First-principles data

Q: What does r²SCAN give for orthorhombic SrMg5Cu2 in Immm, #71?
A: The unscreened plasma energy of the conduction electrons is 5.84 eV, the smallest eigenvalue of the unscreened plasma frequency tensor is 5.47 eV, the lowest plasmon energy ħω_pl is 10.22 eV, the plasmonic figure of merit −ε′/ε″ at 633 nm is 1.3, the αs (opaque sample) is 21 % and the daylight transmission at 10 nm thickness is 34 %.

Task: estimate the HSE result for cubic Cr4SnS8 in F-43m, #216.
Answer: calculated smallest valence-to-conduction band separation at the same k-point 0.90 eV and calculated band gap with SOC 0.90 eV

Task: estimate the r²SCAN result for cubic Sc3Ni6Ga2 in Im-3m, #229.
Answer: shortest Ni–Ga distance 2.41 Å and shortest Sc–Ni distance 2.62 Å

Task: estimate the r²SCAN result for monoclinic BiAmO3 in C2/m, #12.
Answer: calculated band-gap energy 0.4 eV

Q: What does r²SCAN give for orthorhombic La7In3 in Immm, #71?
A: The plasma frequency is 2.27 eV, the r.m.s. Fermi speed is 2.55 ×10⁵ m/s, the interconnect figure of merit ρλ is 26.7 ×10⁻¹⁶ Ω m², the smallest principal plasma frequency is 1.76 eV, the largest principal plasma frequency is 2.68 eV and the ρ × λ (best axis) is 20.7 ×10⁻¹⁶ Ω m².

Task: estimate the r2SCAN+U+rVV10 result for triclinic RbK2TiCl6 in P1, #1.
Answer: depth of the other spin channel's band edge below the valence band maximum 1.80 eV and spin splitting between the conduction band edges 0.63 eV

Q: What does r²SCAN give for tetragonal Cr2MnFeAl2 in P4mm, #99?
A: The bulk modulus B0 is 98 GPa.

Q: What does r2SCAN+rVV10 shifted to the HSE06 gap give for orthorhombic Sc2Te3 in Fddd, #70?
A: The refractive index na at 589 nm is 4.67, the refractive index along the b axis at 589 nm is 4.57 and the nc(589 nm) is 4.65.

Q: What does r²SCAN give for monoclinic ScHf3Pt4 in Pm, #6?
A: The unscreened plasma energy of the conduction electrons is 3.30 eV, the smallest eigenvalue of the unscreened plasma frequency tensor is 3.15 eV, the lowest plasmon energy ħω_pl is 13.51 eV, the αs (opaque sample) is 47 %, the daylight transmission at 10 nm thickness is 26 % and the hyperbolic bandwidth is 0.00 eV.

Q: What does r2SCAN+U give for huntite-type YFe3(BO3)4 in R32, #155?
A: The hole effective mass mh* in the (001) plane is 3.2 m0 and the hole effective mass along the c axis is 4.7 m0.

Q: What does r²SCAN give for hexagonal ScNbSnC in P-6m2, #187?
A: The 5p-projected electron count per Sn site in the occupied bands is 2.8, the occupied Sn 5p band center relative to the Fermi level is -3.36 eV, the 2p-projected electron count per C site in the occupied bands is 3.3 and the occupied C 2p band center relative to the Fermi level is -3.71 eV.

Task: estimate the r2SCAN+rVV10 result for rhombohedral Tl2InSbBr6 in R3, #146.
Answer: indium electric field gradient (Vzz) 0.64 ×10²¹ V/m², asymmetry parameter of the electric field gradient at In 0.00, size of the In NMR quadrupolar coupling CQ 12.0 MHz, frequency of the uppermost In NQR line 1.99 MHz, antimony electric field gradient (Vzz) -5.90 ×10²¹ V/m² and asymmetry parameter of the electric field gradient at Sb 0.00

Task: estimate the r2SCAN+rVV10 result for La4IrTe2S in P2/m.
Answer: reflectivity for light of wavelength 450 nm 36 %, reflectivity for light of wavelength 550 nm 28 %, reflectivity for light of wavelength 633 nm 24 % and reflectivity for light of wavelength 650 nm 24 %

Q: What does r2SCAN+rVV10 give for tetragonal Ba3SnS5 in I4/mcm, #140?
A: The bulk modulus B0 is 41 GPa.

Task: estimate the r²SCAN result for Ta5Nb4Pt in P4/mmm.
Answer: shortest Ta–Nb distance 2.82 Å and shortest Ta–Pt distance 2.82 Å

Q: What does r²SCAN give for trigonal HfTi3N2 in P-3m1, #164?
A: The Hf-5d N(EF) per eV per Hf atom is 0.82, the Ti-3d N(EF) per eV per Ti atom is 1.27 and the N-2p N(EF) per eV per N atom is 0.11.

Task: estimate the r²SCAN result for cubic GaAl3N4 in P-43m, #215.
Answer: second-order elastic constant C11 302 GPa, second-order elastic constant C12 159 GPa and second-order elastic constant C44 185 GPa

Q: What does r²SCAN give for monoclinic InTaO4 in C2/m, #12?
A: The energy above the ground-state hull is 55 meV/atom, the E_coh is 6.20 eV atom⁻¹, the D_calc is 6.99 g/cm^3 and the heat of formation with spin-orbit effects included is -2.573 eV atom⁻¹.

Task: estimate the r2SCAN+rVV10 shifted to the HSE06 gap result for C30H30Er2N2O16 in P-1.
Answer: refractive index in the long-wavelength limit 1.72, ion-clamped dielectric constant 2.95, index of refraction at 589 nm 1.76, static electronic birefringence 0.054, Δn at 589 nm 0.061 and constringence 25

Q: What does r2SCAN+rVV10 give for monoclinic Ba2LaTe3 in C2/m, #12?
A: The Ba-5d N(EF) per eV per Ba atom is 0.49, the La-5d N(EF) per eV per La atom is 0.94, the La-4f N(EF) per eV per La atom is 0.16, the Te-5s N(EF) per eV per Te atom is 0.002 and the Te-5p N(EF) per eV per Te atom is 0.046.

Q: What does r²SCAN give for tetragonal Ti2IrPd in P4/mmm, #123?
A: The absorption cross section per unit volume of a small sphere in water from 400 to 700 nm is 12 μm²/μm³ and the absorption cross section per unit volume of a small sphere in water from 700 to 1350 nm is 4.7 μm²/μm³.

Q: What does r2SCAN+rVV10 give for rhombohedral Y8AsTe4Se3 in R-3m, #166?
A: The L* (CIELAB colour) is 62, the a* is 13, the yellowness (b*) is 21 and the CIELAB chroma is 24.

Task: estimate the r²SCAN result for Nb6RhPt in Pm-3.
Answer: elastic shear modulus 90.6 GPa, modulus of elasticity in tension 238 GPa, Poisson's ratio σ 0.31, D_calc 10.3 g/cm^3, bulk modulus under hydrostatic loading 215 GPa and universal elastic anisotropy (AU) 0.49

Task: estimate the r²SCAN result for tetragonal TmRu4B4 in I41/acd, #142.
Answer: D(EF) 0.77 per eV per atom